DFT results

When Zr<sub>2</sub>Sb (I4/mmm) is calculated with r²SCAN, the energy of formation is -0.74 eV per atom. When CuZnS<sub>2</sub> (I-42d) is calculated with r²SCAN, the energy of formation is -0.57 eV per atom. When double perovskite LiLa<sub>2</sub>NbO<sub>6</sub> is calculated with r²SCAN, the energy of formation is -3.32 eV per atom. We ran r2SCAN+rVV10 on Rb<sub>2</sub>ZnSnTe<sub>4</sub> (I-42m) and found that its energy of formation is -0.78 eV per atom. When Li<sub>2</sub>PbCl<sub>6</sub> (P-31m) is calculated with r2SCAN+rVV10, the energy of formation is -1.41 eV per atom. We ran r2SCAN+rVV10 on Li<sub>2</sub>SnPoO<sub>6</sub> (Pnn2) and found that its energy of formation is -1.58 eV per atom. When defect chalcopyrite CdAl<sub>2</sub>S<sub>4</sub> (I-4) is calculated with HSE06+D3, the energy of formation is -1.11 eV per atom. When YbPt (Pm-3m) is calculated with r2SCAN+rVV10, the energy of formation is -1.17 eV per atom. We ran r²SCAN on Li<sub>2</sub>PbZn<sub>3</sub>Cl<sub>12</sub> (P-31m) and found that its energy of formation is -1.36 eV per atom. We ran GGA-PBE on NiO<sub>2</sub> (P-3m1) and found that its energy of formation is -0.70 eV per atom. We ran r²SCAN on Pb2OF2 (P42/nmc) and found that its energy of formation is -2.05 eV per atom. When CoPt<sub>4</sub>CuAl<sub>2</sub> (P4/mmm) is calculated with r²SCAN, the energy of formation is -0.70 eV per atom. We ran r2SCAN+rVV10 on LiAcTe<sub>2</sub> (Fm-3m) and found that its energy of formation is -1.44 eV per atom. When tetragonal LiZnVO4 (lithium zinc vanadate) (No. 91) is calculated with r²SCAN, the energy of formation is -2.30 eV per atom. When La<sub>3</sub>Nb<sub>2</sub>N<sub>6</sub> (I4/mmm) is calculated with r²SCAN, the energy of formation is -1.56 eV per atom. When HoThAl<sub>4</sub> (I-4m2) is calculated with r²SCAN, the energy of formation is -0.46 eV per atom.